1. trigonal ZnCd$_{5}$Se$_{6}$ in P31m: PET-OMat-S (machine-learned potential) energy of mixing from CdSe and ZnSe in the P63mc structure 4.160 meV/atom